Ni1 Si2 (Fm-3m), isolated 4.97 nm thick (111) slab, 48 atomic layers thick, terminated on each side by Si 0.78 Å above the next Ni plane before relaxation, current in the [1-21] direction at 300 K by PBEsol on rescaled r2SCAN geometries (remark: not checked against measurements) → ballistic conductance per unit width G/W 32.1 G₀/nm, Sharvin conductance per unit area 0.500 ×10¹⁵ S/m², ballistic conductance per unit area relative to bulk 0.821, conductivity relative to bulk at the same constant relaxation time 0.657
InGaZnO4 in the amorphous state, In atom (bonded to 5 O and 1 H; to 6 O without the defect; 2.18 Å from the defect) at an O vacancy holding two H (charge +2; as one H on metal and a hydroxyl; the missing O was bonded to 3 In and 1 Zn; nearest metals In at 2.0 Å, In at 2.3 Å, In at 2.4 Å, Zn at 2.4 Å and Zn at 3.0 Å) by DFT-r2SCAN (remark: such values missed their lab check, which had only other elements; a learned potential made the glass) → C_Q (e²qQ/h) of ¹¹⁵In 201 MHz, η (EFG) 0.69
N1 Ti1 (Fm-3m), [100] tensile test under a steady hydrostatic tensile preload of 2 GPa, otherwise free to deform, stress and strain zeroed after preloading by DFT-PBEsol (remark: not checked against measurements; in r2SCAN an instability sets in before the peak) → ideal tensile strength (first maximum of the true stress) 33.9 GPa, engineering tensile strain at peak stress 15 %
Co1 Si2 (Fm-3m), Ta on the Si site (Ta_Si) by DFT-r2SCAN → ΔV_rel, 192-site supercell 9.0 Å³, nearest defect atom–Co distance 2.36 angstrom, Bader charge of the Ta defect atom 1.37 e
monoanion [MoO2(C4H4O6)(OH)(H2O)]⁻ in water solution, distorted octahedral, singlet, ligand bound by 1 alcohol O and 1 carboxyl O, protonated at alcohol O and carboxyl O; ligand, in any protonation state: L-tartrate by ωB97M-V/SMD//B3LYP-D4 with no outer waters → intrinsic atomic orbital (IAO) charge of the Mo atom 1.86 e, intrinsic atomic orbital charge on the L-tartrate ligand -1.18 e, IAO charge on the hydroxide ligand -0.43 e, intrinsic atomic orbital (IAO) charge of the aqua ligand 0.05 e, mean IAO charge per oxido ligand -0.65 e, partial charge on the most positive H atom from intrinsic atomic orbital analysis 0.427 e
O vacancy holding one H in amorphous In-Zn oxide (In:Zn = 1:1), mean of the values at the individual sites by HISS (remark: a learned potential made the glass; not checked against measurements; leaves out levels buried in the valence band, so may be too shallow; some of its traps are shallow in r2SCAN, and may ionise in a larger cell) → occupied defect-state KS energy minus CBM energy, charge -1 -0.86 eV
beta-Si3N4 (P63/m), Sn on the Si site (Sn_Si), charge -1, spin 1/2, about Cs symmetry, nucleus: Si with 4 N at 1.67 to 1.76 Å, 3.02 Å from the atom with the most spin, mean of 2 alike by DD-PBE0 on HSE06 geometries (remark: this charge is never the stable one) → site spin magnetisation (Voronoi-cell integration) 0.006 electrons
amorphous gallium-zinc oxide (1:2 Ga:Zn), O atom (bonded to 1 Ga and 3 Zn at 1.88 to 2.18 Å), non-defective cell, melt-quench realization 1 by LAK on r2SCAN geometries (remark: such values missed their lab check; a learned potential made the glass) → electric quadrupole coupling constant C_Q of the O-17 nucleus -2.16 MHz
Ru1 Si1 (Pm-3m), isolated 1.02 nm thick (100) slab, thickness 7 atomic layers, two Si-terminated surfaces, T = 300 K, I ∥ [011] by PBEsol on rescaled r2SCAN geometries (remark: not checked against measurements; functionals differ widely on its moments) → Sharvin conductance per width G_Sh/W at a Fermi-level offset of -0.2 eV 8.87 G₀/nm, Sharvin conductance per width G_Sh/W at a Fermi-level offset of -0.1 eV 10.3 G₀/nm, Sharvin conductance per width G_Sh/W at a Fermi-level offset of +0.1 eV 10.5 G₀/nm, Sharvin conductance per width G_Sh/W at a Fermi-level offset of +0.2 eV 10.4 G₀/nm
bare Mo(110) surface, Mo(CO)6 adsorbed on a full inhibitor layer of 1-octanethiol (bound by OctSH → C8H17S* + ½ H2; 5.9 per nm²), less one molecule per cell,, supercell area of 1.54 nm² by transition-state theory on optB88-vdW//r2SCAN+rVV10 (remark: not checked against measurements; the reference layer relaxed to a lower form; with estimated vibrations) → log10(k_des/s⁻¹) for molecular desorption at 150 °C 12.1, log10(k_des/s⁻¹) for molecular desorption at 250 °C 12.9
amorphous In-Ga-Zn oxide (In:Ga:Zn = 2:1:1), O atom (neighbours Ga at 2.00 Å (which has 5 O), In at 2.06 Å (4 O), In at 2.27 Å (5 O), In at 2.31 Å (3 O); 2.82 Å from the defect) at an O vacancy holding one H (charge -1; as H on metal; the missing O was bonded to 4 In; nearest metals In at 1.9 Å, In at 2.4 Å, In at 2.7 Å, In at 2.9 Å and In at 3.5 Å) by LAK ΔSCF on r2SCAN geometries (remark: not checked against measurements; a learned potential made the glass; it may ionize in a larger cell; metals trap two of the electrons, and in HSE06 such forms are almost never as stable as charge +1; without the cell's charged background, about 0.2 eV higher per unit of positive charge) → O 1s core-level shift (CLS) from the mean O binding energy in the pristine film 0.30 eV
Al3Sc, (243) surface, L12 structure, unreconstructed, vicinal to (111), second lowest-energy edge termination in PBEsol at midway chemical potentials, whose least coordinated atom is Al with 6 neighbours, with 0.33 fewer Sc atoms per period than the crystal and its terraces would have by r2SCAN+rVV10 on rescaled PBEsol geometries (remark: not checked against measurements) → electron work function 4.45 eV
one rhenium atom on a suspended hexagonal BN single layer with one nitrogen monovacancy by RPBE on r2SCAN+rVV10 geometries (remark: the same calculation in r2SCAN+rVV10 missed its lab check) → most favourable site energy, adatom on the perfect sheet taken as zero -4.92 eV, saddle-point energy for permeation through the sheet, relative to an adatom on the pristine sheet -1.13 eV
bare Cu(111) surface, reaction AcOH → C2H3O2* + H* (by C-H scission; AcOH = acetic acid), supercell area of 0.88 nm² by r2SCAN+rVV10 (remark: not checked against measurements) → reaction energy from the separated reactants to the adsorbed products -0.23 eV
bare GaN(10-10), reaction N2H4(g) → N2H3* + H* (dissociative adsorption; N2H3 goes to the Ga atom and H to the N atom) at two bonded surface atoms (bare Ga and bare N), surface supercell of 1.32 nm² by transition-state theory on ωB97M-V//r2SCAN+rVV10 (remark: r2SCAN+rVV10 missed its lab check on barriers) → base-10 logarithm of the rate constant (s⁻¹) at 700 °C, with the adsorbed state as the initial state 9.9, base-10 logarithm of the rate constant (s⁻¹) at 900 °C, with the adsorbed state as the initial state 10.5, base-10 logarithm of the rate constant (s⁻¹) at 1100 °C, with the adsorbed state as the initial state 10.9
amorphous SiO2 with 4.1 OH/nm², reaction O-[C3H9Si]* + Ru(EtCp)2 → O-Ru(EtCp)* + [C3H9Si]EtCp (Ru(EtCp)2 = bis(ethylcyclopentadienyl)ruthenium) at a full inhibitor layer of (dimethylamino)trimethylsilane (bound by SiMe3(NMe2) + H* → SiC3H9* + C2H7N; 2.8 per nm²), cell footprint 1.45 nm², gas pressure set to 10 Pa by transition-state theory on HSE06-D3(BJ)//r2SCAN+rVV10 (remark: not checked against measurements; from a constrained structure, not a true saddle; one patch of a glass that a learned potential made; the slab has a lower form; with estimated vibrations) → log10(k/s⁻¹) from the adsorbed state at 250 °C -38.6
cubic In2O3, Li on the In site (Li_In), In position of site symmetry C2, defect charge -2, defect density 1E20/cm³, electron-phonon scattering not included by PBEsol (partly with r2SCAN force constants) + T-matrix and Boltzmann transport (remark: the same calculation in r2SCAN missed its lab check on dopants that give free carriers; the defect's scattering is probably a little low; the change in the bonds probably reaches beyond the atoms calculated; rough, as an atom is too loosely held to be harmonic) → mean phonon-defect scattering rate at 0.5 THz (force-constant perturbation only) 0.098 ns⁻¹, mean phonon-defect scattering rate at 1 THz (force-constant perturbation only) 5.9 ns⁻¹, mean phonon-defect scattering rate at 1.5 THz (force-constant perturbation only) 39 ns⁻¹, mean phonon-defect scattering rate at 2 THz (force-constant perturbation only) 64 ns⁻¹, mean phonon-defect scattering rate at 3 THz (force-constant perturbation only) 48 ns⁻¹, mean phonon-defect scattering rate at 4 THz (force-constant perturbation only) 76 ns⁻¹
W at the Ir(111)/TiN(111) coincidence interface with Ti-terminated TiN, area per solute 1.02 nm², supercell with 16:13 surface cells, rotation angle 13.9°, in-plane strains in TiN of 0.8% and 0.8% by DFT-r2SCAN (remark: this method missed its lab check; an idealized interface, with no sites tried inside the TiN; the conductor would break within itself first) → Rice-Wang embrittlement energy per solute atom, signed negative for embrittlers and positive for cohesion enhancers, solute ending up on the TiN fracture surface 3.98 eV, W_sep(segregated) − W_sep(clean) per unit area, solute on the TiN fracture surface 0.62 J/m^2
3C-SiC, Nb on the C site (Nb_C) by r2SCAN with HSE06 band edges (remark: less sure for a partly filled d or f shell; an unsure finite-size correction; a charge may not be stable) → charge-state transition level (3+/2+) referenced to the VBM 0.67 eV, charge-state transition level (3+/2+) under the CBM 1.56 eV
rutile TiO2 (P42/mnm), Mo in an interstitial position (Mo_i) by DD-RSH-CAM (remark: this charge state isn't settled) → closest molybdenum–oxygen distance, charge state +6 1.75 angstrom, closest molybdenum–oxygen distance, charge state +3 1.98 angstrom, closest molybdenum–oxygen distance, charge state +2 2.00 angstrom, closest molybdenum–oxygen distance, charge state +1 2.04 angstrom, closest molybdenum–oxygen distance, charge state 0 2.00 angstrom
the aqueous cleavage of the Ge-Ge bond of GeH2(GeH3)-GeH3 (a cluster model of germanium) by water (helped by NH3), 3 further explicit waters, etchant at 1 mol/L, direct path with no adduct by PBE0-D3(BJ)/SMD//B3LYP-D4 (remark: this method missed its lab check; ωB97M-V's barriers for Ge and SiGe are far above those from measured etch rates) → maximum Gibbs energy rise from the reactants or any minimum to a later transition state at 25 °C 133.0 kJ mol⁻¹, log10 of the pseudo-first-order Eyring rate constant per bond in s⁻¹ at 25 °C and 1 mol/L etchant -10.5
amorphous Ta2O5 with 4.7 OH/nm², bis(ethylcyclopentadienyl)ruthenium adsorbed on a full inhibitor layer of bis(dimethylamino)dimethylsilane (bound by SiMe2(NMe2)2 + H* → SiC4H12N* + C2H7N; 3.1 per nm²), less one molecule per cell,, supercell area of 1.27 nm² by r2SCAN+rVV10 (remark: one patch of a glass that a learned potential made; the slab has a lower form) → nearest-neighbor distance from the molecule's H to surface O 2.59 angstrom, vertical distance of the precursor's Ru above the undisturbed layer's highest heavy atom 0.5 angstrom, net Bader charge of the adsorbed molecule 0.00 e
ordered InAs0.25P0.75 (P-43m), Ge on the P site (Ge_P), chemically ordered alloy by r2SCAN+rVV10 with HSE06 band edges (remark: not converged with the cell's size; this method missed its lab check) → acceptor ionization energy (0/1−) 0.21 eV, charge-state transition level (0/1−) under the CBM 0.93 eV
amorphous gallium-zinc oxide (2:1 Ga:Zn), Ga atom (with a share of the trapped electrons; neighbours O at 1.88, 1.90 and 1.99 Å; nearest metal Ga at 2.40 Å; 3.27 Å from the defect) at an O vacancy holding one H (charge -1; as H on metal; the missing O was bonded to 3 Ga; nearest metals Ga at 1.9 Å, Ga at 1.9 Å, Ga at 2.3 Å, Zn at 3.2 Å and Ga at 3.3 Å) by DFT-r2SCAN (remark: such values missed their lab check; a learned potential made the glass; metals trap two of the electrons, and in HSE06 such forms are almost never as stable as charge +1) → C_Q(⁷¹Ga) 30.4 MHz, η (EFG) 0.51